Computed values

Ba2SrSnS4 (space group Imma) by r2SCAN+rVV10 -> hole mass along the a-axis 0.75 mₑ, hole effective mass along [001] 0.89 mₑ, hole effective mass along the b axis 0.97 mₑ
RbYHgTe3 (space group Cmcm) by r2SCAN+rVV10 -> hole mass along the a-axis 0.18 mₑ, hole effective mass along [001] 1.0 mₑ, hole effective mass along the b axis 2.0 mₑ
CaZn3F8 (space group Cm) by r2SCAN -> hole effective mass along [001] 1.5 mₑ, hole effective mass along the b axis 2.9 mₑ
Cs2LiCaCl5 (space group Cmc21) by r2SCAN+rVV10 -> hole mass along the a-axis 2.9 mₑ, hole effective mass along [001] 46 mₑ
Zn4(C2O4)(PO4)2·2H2O (space group P21/c) by r2SCAN+rVV10 -> hole mass along the a-axis 2.3 mₑ, hole effective mass perpendicular to the ab plane 6.3 mₑ, hole effective mass along the b axis 12 mₑ
Li2MgSnCl6 (space group R3) by r2SCAN -> m_h (∥ ab) 5.3 mₑ, hole effective mass along [001] 5.1 mₑ
SrCuHgF6 (space group C2) by r2SCAN -> hole effective mass m_h* at 4° from the (001) normal 32 mₑ
C7H11ClCuN2O (space group P-1) by r2SCAN+rVV10 -> hole effective mass m_h* at 18° from the b* axis 20 mₑ
YAm2TaO6 (space group P21/c) by r2SCAN -> valence-band hole effective mass at an angle of 3° to a 12 mₑ, hole effective mass along the b axis 22 mₑ, hole effective mass m_h* at 3° from the (001) normal 25 mₑ
FrNaCl2 (space group P4/nmm) by r2SCAN+rVV10 -> m_h (∥ ab) 1.7 mₑ, hole effective mass along [001] 21 mₑ
FeAl2(PO4)3 (space group P1) by r2SCAN+U -> effective mass of holes at an angle of 5° to [1−10] 13 mₑ
Sm2SeO6 (space group P21/c) by r2SCAN -> hole effective mass along the b axis 2.1 mₑ, m_h* (8° from c) 12 mₑ, m_h at 8° to the (100) plane normal 39 mₑ
K(NH3)2Br (space group C2/c) by r2SCAN+rVV10 -> hole effective mass along the b axis 3.6 mₑ, hole effective mass m_h* at 13° from the (001) normal 7.3 mₑ, valence-band hole effective mass at an angle of 13° to a 9.8 mₑ
Tl3HoI6 (space group C2) by r2SCAN+rVV10 -> hole effective mass along the b axis 0.48 mₑ, m_h at 2° to the (100) plane normal 0.59 mₑ, m_h* (2° from c) 1.4 mₑ
Ba3Bi2O6 (space group P-1) by r2SCAN -> effective mass of holes at an angle of 9° to [01−1] 3.0 mₑ, effective mass of holes at an angle of 2° to [111] 6.3 mₑ, m_h at 18° to the (100) plane normal 19 mₑ
CsBCl4 (space group P42/nmc) by r2SCAN+rVV10 -> m_h (∥ ab) 2.2 mₑ, hole effective mass along [001] 3.6 mₑ